formula, symmetry, system, theory, result, measured
Ti3NbCo2, "P4/mmm, tetragonal", -, DFT-LDA, density of states within about 0.4 eV of the Fermi level 1.113 states/eV per atom, -
Sc4SnBiN2, "P-6m2, hexagonal", "C(N) defect, 1 in 8", MS-B86bl, density of states within about 0.4 eV of the Fermi level 0.428 states/eV per atom, -
Fe3Si, "Fm-3m, cubic", -, AM05, density of states within about 0.4 eV of the Fermi level 0.884 states/eV per atom; spin polarisation near the Fermi level -0.45 %; largest spin moment on one atom 2.536 μB, "ordered moment 2.3 μB (D03, for Fe, B site, approximate, neutron diffraction)"
Cs2PdCuCl6, "I4/mmm, tetragonal", "I(Cl) defect (next to 1 Cu), 1 in 24", r2SCAN meta-GGA, density of states within about 0.4 eV of the Fermi level 0.269 states/eV per atom, -